4H-SiC, boron-scandium pair (B_C–Sc_Si), 4H polytype, charge -1, spin 1/2, on the hexagonal site of C and the quasi-cubic site of Si, about Cs symmetry, nucleus: Sc with 3 C at 2.11 to 2.15 Å and 1 B at 2.15 Å, part of the defect, 2.15 Å from the atom with the most spin; PBEsol on HSE06 geometries (remark: transition-metal guests' couplings missed their lab check; the orbital term is left out, and may be large); Fermi contact hyperfine coupling of ⁴⁵Sc 160 MHz; b(⁴⁵Sc) (where A_∥ = a + 2b) 32.2 MHz